formula; space group; theory; result
monoclinic Li₃Rb₂I₅; C2/m; r²SCAN+rVV10; "E_hull 1 meV per atom; cohesive energy (E_coh) 2.89 eV atom⁻¹; crystallographic density Dx 3.88 g/cm3; heat of formation with spin-orbit effects included -1.496 eV atom⁻¹"
orthorhombic PdHf; Cmcm; r2SCAN; "bare intraband plasma frequency ħω_p 3.61 eV; minimum unscreened plasma energy over polarizations 3.45 eV; lowest-energy plasmon 12.86 eV; LSPR quality factor −ε′/ε″ (λ = 633 nm) 0.17; solar absorptance of an opaque sample 42 %; luminous transmittance of a 10 nm thick film 29 %"